## A-type NiSi2/Si (Pt first, doping 2 × 10²⁰ cm⁻³)
LDA results
electron barrier: 0.236 eV
work of separation: 2.36 J/m²
Fermi level's depth in the slab's own bands: 0.00 eV
log10 of the n-type contact resistivity: -9.00 Ω cm²
log10 of the p-type contact resistivity: -8.71 Ω cm²

## CoSi2 on Si, type B, 1/3 Al in plane 1, doped to 2.4 × 10²⁰ cm⁻³
PBE results
electron barrier: 0.481 eV
work of separation: 2.76 J/m²
Fermi level's depth in the slab's own bands: 0.00 eV
log10 of the n-type contact resistivity: -8.70 Ω cm²
log10 of the p-type contact resistivity: -8.99 Ω cm²